Compound; Symmetry; Case; Method; Remark; Result
RuO2 adsorbed on the Al-terminated RuAl(100) surface; -; -; RPBE//rev-vdW-DF2; the same calculation in rev-vdW-DF2 missed its lab check; "adsorption energy, with more negative values meaning stronger binding -5.40 eV; formation energy, ΔE_form, using solid Ru, H2O gas and H2 gas as references -0.12 eV"
N2O* → N2* + O* on EtCp-precovered Ru(0001) (1.9 EtCp/nm²); -; in-plane cell area 1.59 nm²; harmonic transition-state theory on RPBE//rev-vdW-DF2; "the barrier may be too high, as the path starts above the reactants' lowest state; the saddle has no imaginary mode on a rigid slab; the saddle is mainly another motion than the bond's breaking"; "log10(k1/s⁻¹), forward step, T = 200 °C 6.4; log10(k1/s⁻¹), forward step, T = 300 °C 7.6; log10(k1/s⁻¹), forward step, T = 400 °C 8.4; log10 kb (s⁻¹ per site, unit coverages) at 300 °C -15.7; log10 γ (reaction probability per gas-phase collision with the surface, no blocking by the layer, 300 °C) -8.4"
elementary step CH3CCHCC* + * → CH3CCH* + C2* on Mo(321); -; -; harmonic transition-state theory on optB88-vdW//rev-vdW-DF2; "the same calculation in rev-vdW-DF2 missed its lab check on barriers; the barrier may be far too high, as the path may not begin at the reactant's lowest pose"; "log10(k1/s⁻¹), forward step, T = 200 °C 4.6; log10(k1/s⁻¹), forward step, T = 300 °C 6.1; log10(k1/s⁻¹), forward step, T = 400 °C 7.1; log10 kb (s⁻¹ per site, unit coverages) at 300 °C -0.1"
gaseous hfac; -; name: the neutral radical of the hexafluoroacetylacetonato ligand; PBE0-D3(BJ)//ωB97X-D3(BJ); "not checked against measurements; the ion is at best metastable"; adiabatic ionization energy (rearranged cation) 10.04 eV
otherwise unpassivated Si(001)-(2×1) with Ge in the topmost layer; -; "reaction SiH2* → SiH* + H* (decomposition of an adsorbed fragment; the group's H moves to a surface Ge atom that is bonded to its site) bridging neighbouring atoms of two dimers in one row (Ge and Ge), A = 2.36 nm² per surface cell"; RPBE//r2SCAN+rVV10; "not checked against measurements; the reference surface relaxed to a lower form"; "energy of the products relative to the reactants 0.45 eV; best-site reaction energy to the product, among the sites sampled -0.14 eV"
substitutional nitrogen impurity (N_O) in amorphous In-Ga-Zn-O of composition In:Ga:Zn = 2:1:3; -; at an O site with original Zn–O bonds of 1.94 and 1.97 Å and In–O bonds of 2.12 and 2.27 Å; r²SCAN; "a learned potential made the glass; not checked against measurements, and a related check on crystals missed; one site in one model"; (−1/+1) defect level above the top of the valence band 0.48 eV
hexagonal SiC; P63mc; Pb on Si's site at the double Shockley stacking fault (6,2) on (0001), 4H, Zhdanov sequence towards the Si face, q = 0; r2SCAN (VASP); -; relaxation volume far from the fault 12.4 Å³
amorphous In-Ga-Zn-O (In:Ga:Zn = 2:1:1); -; "O atom (neighbours In at 2.08 Å (which has 5 O), In at 2.13 Å (6 O), In at 2.16 Å (5 O); 2.86 Å from the defect) at an O vacancy (charge 0; the missing O was bonded to 2 In and 2 Zn; nearest metals Zn at 1.6 Å, Zn at 1.9 Å, In at 2.1 Å, In at 2.5 Å and Ga at 3.4 Å)"; r2SCAN with half a core hole; "such values missed their lab check; a learned potential made the glass"; "O K-edge onset energy relative to that of the same atom in the defect-free cell -0.53 eV; shift in the center of gravity of the O K-edge absorption relative to the same atom without the defect -0.17 eV"
amorphous SiO2 with 4.1 OH/nm²; -; "Mo(CO)6 adsorbed on a full inhibitor layer of methanesulfonic acid (bound by MeSO3H + OH* → CH3SO3* + H2O; 3.4 per nm²), 1.45 nm² surface unit cell, gas-phase pressure of 10 Pa"; transition-state theory on r2SCAN+rVV10; "not checked against measurements; one patch of a glass that a learned potential made; the slab has a lower form; with estimated vibrations"; log₁₀ of the equilibrium fractional surface coverage of the undissociated molecule at 250 °C, reactions excluded -7.3
Zn + La system (two neutral atoms in free space); -; lowest state identified, atoms colliding head-on, vs. initial relative kinetic energy; scalar-relativistic CCSD(T); not checked against measurements; "distance of closest approach r0 at E = 10 eV 1.744 Å; distance of closest approach r0 at E = 30 eV 1.437 Å; distance of closest approach r0 at E = 100 eV 1.127 Å; distance of closest approach r0 at E = 300 eV 0.885 Å; distance of closest approach r0 at E = 1000 eV 0.651 Å; distance of closest approach r0 at E = 3000 eV 0.4635 Å"
Si4O5N2 in non-crystalline form; -; one CH4 molecule, at the diffusion bottleneck of one model cell, within a ring of 6 silicon, 1 nitrogen and 5 oxygen atoms, centred 1.97 Å from the nearest atom of the undistorted glass, with a closest contact of 2.04 Å between H and N; transition-state theory on r2SCAN+rVV10; "not checked against measurements; a learned potential made the glass; uncertain by an order of magnitude or more; a real film may be far more permeable"; "log10 permeability coefficient (mol m⁻¹ s⁻¹ Pa⁻¹) for that cell at 25 °C, dilute gas -65.3; log10 permeability coefficient (mol m⁻¹ s⁻¹ Pa⁻¹) for that cell at 200 °C, dilute gas -46.8; log10 permeability coefficient (mol m⁻¹ s⁻¹ Pa⁻¹) for that cell at 400 °C, dilute gas -37.4; log10 permeability coefficient (mol m⁻¹ s⁻¹ Pa⁻¹) for that cell at 900 °C, dilute gas -27.8"
Ni + Rb system (two neutral atoms in free space); -; lowest state identified, atoms colliding head-on, vs. initial relative kinetic energy; scalar-relativistic Hartree-Fock; not checked against measurements; distance of closest approach r0 at E = 3000 eV 0.4084 Å
gas-phase ion-pair formation e⁻ + HfMeCl2 → HfMeCl⁺ + Cl⁻ + e⁻; -; -; CCSD(T)//ωB97X-D3(BJ); not checked against measurements; thermochemical threshold at 0 K 8.71 eV
gas-phase dissociation AlEt3 → AlEt2 + C2H5; -; -; r2SCAN-D4//ωB97X-D3(BJ); not checked against measurements; dissociation energy at 0 K 2.96 eV
an isolated pair of neutral Ge and Re atoms; -; lowest electronic state found, head-on collision, by centre-of-mass energy; scalar-relativistic Hartree-Fock; not checked against measurements; "distance of closest approach r0 at E = 300 eV 0.895 Å; distance of closest approach r0 at E = 1000 eV 0.666 Å; distance of closest approach r0 at E = 3000 eV 0.4922 Å"
gas-phase reaction Zr(tBu)Cl3 → ZrHCl3 + Me2C=CH2; -; -; r2SCAN-D4//PBE0-D3(BJ); not checked against measurements; reaction enthalpy at 298 K 125.9 kJ mol⁻¹
EtOH adsorbed on fluorinated rutile TiO2(110), with 5.2 terminal F and 5.2 bridging F per nm²; -; 0.87 intact molecules per nm²; r2SCAN+rVV10; the surface is metastable, as it has a lower form; "Bader charge on the adsorbate (net, positive for electron loss) 0.17 e; ΔE_vac on adsorption -0.94 eV"
interstitial C inside the layer in free-standing monolayer 2H-MoS2; -; -; HSE; "the same atoms are lower as another defect; such values missed their lab check"; "(−1/0) defect level above the top of the valence band 2.22 eV; (−1/0) defect level below the bottom of the conduction band 0.00 eV; charge-state transition energy E(0/-1) on the absolute vacuum scale -4.15 eV"
diamond cubic Si; -; In on a lattice site, defects of charge -1 at 1 × 10²⁰ cm⁻³, no scattering by free electrons or holes; HSE06 (partly with r2SCAN force constants) + T-matrix and Boltzmann transport; the same calculation in r2SCAN missed its lab check on dopants that give free carriers; "average rate of phonon scattering by defects at 1 THz from bond-stiffness changes alone 0.027 ns⁻¹; average rate of phonon scattering by defects at 1.5 THz from bond-stiffness changes alone 0.14 ns⁻¹; average rate of phonon scattering by defects at 2 THz from bond-stiffness changes alone 0.50 ns⁻¹; average rate of phonon scattering by defects at 3 THz from bond-stiffness changes alone 7.7 ns⁻¹; average rate of phonon scattering by defects at 4 THz from bond-stiffness changes alone 98 ns⁻¹; average rate of phonon scattering by defects at 6 THz from bond-stiffness changes alone 53 ns⁻¹"
monolayer HfSe2 on a polar monolayer of CuInP2Se6; -; √3×√3 on 1×1 cells, rotated by 30°, the polar layer strained to fit, the polar layer's dipole away from HfSe2, which lies on its side without the Cu; r2SCAN+rVV10; not checked against measurements; "valence band maximum relative to the vacuum above (at Γ in the supercell's folded zone) -5.914 eV; contribution of layer 1 from the bottom to the valence band maximum 1 %; contribution of layer 2 from the bottom to the valence band maximum 99 %; conduction band minimum relative to the vacuum above (at M in the supercell's folded zone) -4.983 eV; wavefunction weight on layer 1 from the bottom at the conduction band edge Ec 2 %; wavefunction weight on layer 2 from the bottom at the conduction band edge Ec 98 %"
Al(CH3CH(CH2)CH3)2Cl* → Al(CH3CH(CH2)CH3)2* + Cl* on the Al-terminated γ-TiAl(110) surface; -; -; optB88-vdW//rev-vdW-DF2; this method puts whole depositions too far uphill; reaction energy with each species adsorbed separately 0.17 eV
the aqueous conversion of [Sc(C2H6O7P2)(H2O)5]⁺ (capped trigonal prismatic, singlet, ligand bound by 2 phosphoryl O, protonated at alcohol O and phosphoryl O ×2) to [Sc(C2H6O7P2)(H2O)4]⁺ (octahedral, singlet, ligand bound by 2 phosphoryl O, protonated at alcohol O and phosphoryl O ×2); -; "balanced by liquid water; ligand, in any protonation state: 1-hydroxyethane-1,1-diphosphonate"; PBE0-D3(BJ)/SMD//B3LYP-D4 with no outer waters; not checked against measurements; standard Gibbs energy change (ΔG°, 25 °C) -8.3 kJ mol⁻¹
organosilicate glass (SiCOH) with two methyl groups to three Si (modelled as Si27C18O45H54); -; reaction Si-CH3 + H2O → Si-OH + CH4 of one molecule with one Si-CH3 bond, at one 1.83 Å bond picked for a low transition state, with the attacked Si bonded to 3 O and 1 C, and the leaving C to 3 H and 1 Si at angles of 110°, 111° and 113° to the bond; PBE0-D3(BJ) on r2SCAN+rVV10 geometries; the glass is a bond-switching model; "calculated Eg (Γ point, unreacted cell without the molecule) 7.88 eV; calculated Eg (supercell, Γ, pre-reaction complex) 7.96 eV; calculated HOMO–LUMO gap of the transition-state cell at Γ 7.24 eV; calculated Eg (supercell, Γ, product state) 7.75 eV"
gaseous NiCl2; -; partial pressure 10 Pa in 100 Pa of N2; unimolecular rate theory on ωB97M(2)//PBE0-D3(BJ); "the same calculation in ωB97M-V missed its lab check on main-group rates; the vapour is mostly oligomers, which may decompose faster; faster routes may be missing"; "log10 of an upper bound on the summed one-step unimolecular decomposition rates via monomers in s⁻¹ at 100 °C -40.6; log10 of an upper bound on the summed one-step unimolecular decomposition rates via monomers in s⁻¹ at 200 °C -28.6; log10 of an upper bound on the summed one-step unimolecular decomposition rates via monomers in s⁻¹ at 300 °C -20.9; log10 of an upper bound on the summed one-step unimolecular decomposition rates via monomers in s⁻¹ at 400 °C -16.0"